Within DFT-r2SCAN, LaCu2Zn4 (I4/mmm) is found to have a width of the energy range where the principal components of Re ε differ in sign of 0.00 eV and a mean imaginary dielectric constant ε₂ due to interband transitions at wavelengths of 800 to 2500 nm of 35.

Within r2SCAN+rVV10, CsIn2Bi2 (I4/mmm) is found to have a width of the energy range where the principal components of Re ε differ in sign of 0.53 eV and a mean imaginary dielectric constant ε₂ due to interband transitions at wavelengths of 800 to 2500 nm of 4.0.

Within DFT-r2SCAN, LaMg6Ag4 (P-6m2) is found to have a width of the energy range where the principal components of Re ε differ in sign of 0.00 eV and a mean imaginary dielectric constant ε₂ due to interband transitions at wavelengths of 800 to 2500 nm of 42.

LaNi6Ga6 (Immm) was studied in DFT-r2SCAN, where its width of the energy range where the principal components of Re ε differ in sign equals 0.00 eV and its mean imaginary dielectric constant ε₂ due to interband transitions at wavelengths of 800 to 2500 nm equals 41.

LaScNi2 (R-3m) was studied in DFT-r2SCAN, where its width of the energy range where the principal components of Re ε differ in sign equals 0.00 eV and its mean imaginary dielectric constant ε₂ due to interband transitions at wavelengths of 800 to 2500 nm equals 31.

Within DFT-r2SCAN, Y2Pd5Au (Pbam) is found to have a width of the energy range where the principal components of Re ε differ in sign of 0.00 eV and a mean imaginary dielectric constant ε₂ due to interband transitions at wavelengths of 800 to 2500 nm of 5.2.

Within DFT-r2SCAN, Y4MgAg2Zn (R-3m) is found to have a width of the energy range where the principal components of Re ε differ in sign of 0.00 eV and a mean imaginary dielectric constant ε₂ due to interband transitions at wavelengths of 800 to 2500 nm of 24.

Within DFT-r2SCAN, HfMn4Al8 (I4/mmm) is found to have a width of the energy range where the principal components of Re ε differ in sign of 0.00 eV and a mean imaginary dielectric constant ε₂ due to interband transitions at wavelengths of 800 to 2500 nm of 41.

CaLaNi4In2 (Pmm2) was studied in DFT-r2SCAN, where its width of the energy range where the principal components of Re ε differ in sign equals 0.00 eV and its mean imaginary dielectric constant ε₂ due to interband transitions at wavelengths of 800 to 2500 nm equals 41.

Within DFT-r2SCAN, Cu9Zn2Ga (P4/mmm) is found to have a width of the energy range where the principal components of Re ε differ in sign of 0.00 eV and a mean imaginary dielectric constant ε₂ due to interband transitions at wavelengths of 800 to 2500 nm of 15.

CuGa3 (P4/mmm) was studied in DFT-r2SCAN, where its width of the energy range where the principal components of Re ε differ in sign equals 0.00 eV and its mean imaginary dielectric constant ε₂ due to interband transitions at wavelengths of 800 to 2500 nm equals 69.

Sr4Mn3Ge3O15 (P6_3/m) was studied in r2SCAN+U, where its width of the energy range where the principal components of Re ε differ in sign equals 0.01 eV and its mean imaginary dielectric constant ε₂ due to interband transitions at wavelengths of 800 to 2500 nm equals 0.47.

Within DFT-r2SCAN, Mo2GeC (P6_3/mmc) is found to have a width of the energy range where the principal components of Re ε differ in sign of 0.00 eV and a mean imaginary dielectric constant ε₂ due to interband transitions at wavelengths of 800 to 2500 nm of 37.

Zr4N3 (C2/m) was studied in DFT-r2SCAN, where its width of the energy range where the principal components of Re ε differ in sign equals 0.00 eV and its mean imaginary dielectric constant ε₂ due to interband transitions at wavelengths of 800 to 2500 nm equals 22.

Within DFT-r2SCAN, Y8Rh3Pt2 (Cmmm) is found to have a width of the energy range where the principal components of Re ε differ in sign of 0.00 eV and a mean imaginary dielectric constant ε₂ due to interband transitions at wavelengths of 800 to 2500 nm of 25.

Within DFT-r2SCAN, CaLuNi2Al4 (Amm2) is found to have a width of the energy range where the principal components of Re ε differ in sign of 0.00 eV and a mean imaginary dielectric constant ε₂ due to interband transitions at wavelengths of 800 to 2500 nm of 30.